Simulation summary

According to r2SCAN meta-GGA, the (1 3 1) La<sub>6</sub>Ir<sub>3</sub>Au<sub>2</sub> surface in #12 (top layer 3 La, then Ir<sub>3</sub>Au<sub>2</sub>) has a surface energy γ of 0.7 J/m2. According to r2SCAN+U, the (0001) surface of La2MgVO6 in R-3 (ending in half a plane of Mg over LaO3) has a surface energy γ of 1.4 J/m2. At the r2SCAN+rVV10 level, the (60-1) surface of CaSb2O4 in C2/m (ending in half a plane of Sb over O, O, O, half a plane of Sb, Ca, half a plane of Sb, O, O, O, O, O, half a plane of Sb and Ca) shows a surface energy γ of 0.4 J/m2. According to r2SCAN meta-GGA, the (0 0 1) Na<sub>2</sub>ZrGe<sub>2</sub>O<sub>7</sub> surface in #2 (top layer NaO, then GeO<sub>2</sub>) has a surface energy γ of 1.0 J/m2. At the r2SCAN meta-GGA level, the (1 1 0) CaHfSiO<sub>5</sub> surface in #15 (top layer O, then CaSiO, O and O) shows a surface energy γ of 1.5 J/m2. At the r2SCAN meta-GGA level, the (0 0 1) Ti<sub>8</sub>GeSi<sub>7</sub> surface in #2 (top layer Ti<sub>4</sub>GeSi<sub>3</sub>, then Ti<sub>4</sub>Si<sub>4</sub>) shows a surface energy γ of 1.9 J/m2. According to r2SCAN meta-GGA, the (01-15) delafossite CuRhO<sub>2</sub> surface in #166 (top layer a half layer of RhO<sub>2</sub>, then Cu) has a surface energy γ of 1.6 J/m2. At the r2SCAN+rVV10 level, the (0 1 0) Sr<sub>2</sub>CdAs<sub>2</sub> surface in #36 (top layer Sr, then As and Cd) shows a surface energy γ of 0.9 J/m2. According to r2SCAN meta-GGA, the (010) surface of Al2HfO5 in Cmcm (ending in 2 O over 2 Al) has a surface energy γ of 1.4 J/m2. According to r2SCAN+rVV10, the (10-1) surface of La6As5Se in C2/m (ending in La6As5Se over La6As5Se) has a surface energy γ of 0.8 J/m2. According to r2SCAN+rVV10, the (0 0 1) NaEu(C<sub>2</sub>O<sub>4</sub>)(SO<sub>3</sub>)·3H<sub>2</sub>O surface in #2 (top layer C, then OH) has a surface energy γ of 0.3 J/m2. According to r2SCAN+rVV10, the (010) surface of Ba4InO in Cmcm (ending in half a plane of Ba over Ba) has a surface energy γ of 0.5 J/m2. At the r2SCAN meta-GGA level, the (1 0 1) surface plane of barium molybdate(VI) (BaMoO<sub>4</sub>) in #141 (top layer O, then Mo, O and 2 O) shows a surface energy γ of 0.6 J/m2. At the r2SCAN meta-GGA level, the (1 0 1) anti-ThCr2Si2-type La<sub>2</sub>BiO<sub>2</sub> surface (top layer a half layer of Bi, then O) shows a surface energy γ of 0.7 J/m2. According to r2SCAN meta-GGA, the (0 0 1) chalcopyrite MgSnP<sub>2</sub> surface (top layer a half layer of P, then MgSn) has a surface energy γ of 0.9 J/m2. According to r2SCAN meta-GGA, the (0 0 1) Y<sub>2</sub>HfO<sub>5</sub> surface in #63 (top layer Y, then O) has a surface energy γ of 1.4 J/m2. At the r2SCAN meta-GGA level, the (4 0 -1) EuCu<sub>2</sub>Sn<sub>2</sub> surface in #12 (top layer Cu, then EuSn<sub>2</sub>) shows a surface energy γ of 0.7 J/m2. At the r2SCAN meta-GGA level, the (1 0 0) cubic Laves phase SrPt<sub>2</sub> surface (top layer a half layer of Pt, then Sr) shows a surface energy γ of 1.2 J/m2. At the r2SCAN meta-GGA level, the (110) surface of ScAu4 in I4/m (ending in Au over Au and Sc) shows a surface energy γ of 1.3 J/m2. According to r2SCAN meta-GGA, the (0 0 1) HoPdAs surface in #62 (top layer Pd, then As) has a surface energy γ of 1.3 J/m2. According to r2SCAN+rVV10, the (0 0 1) surface plane of trizinc dicitrate dihydrate (C<sub>12</sub>H<sub>14</sub>O<sub>16</sub>Zn<sub>3</sub>) in #2 (top layer HO, then O) has a surface energy γ of 0.5 J/m2. According to r2SCAN+U, the (100) surface of BaMnO(BO3) in Pnma (ending in half a plane of O over B) has a surface energy γ of 0.6 J/m2. At the r2SCAN+rVV10 level, the (0001) surface of Bi2SeS2 in R-3m (ending in S over Bi) shows a surface energy γ of 0.1 J/m2. According to r2SCAN meta-GGA, the (1 1 0) ZrNiBi surface in #216 (top layer ZrNiBi, then ZrNiBi) has a surface energy γ of 0.9 J/m2.